{"formula": "h-boron nitride", "case": "substitutional Sn on the B site (SnB)", "xc": "DD-RSH-CAM", "r_min(Sn–N), charge state q = +1 [Å]": 1.90, "Sn off-site displacement, q = +1 [Å]": 1.09, "r_min(Sn–N), charge state q = 0 [Å]": 1.96, "Sn off-site displacement, q = 0 [Å]": 0.94, "r_min(Sn–N), charge state q = -1 [Å]": 2.04, "Sn off-site displacement, q = -1 [Å]": 0.82}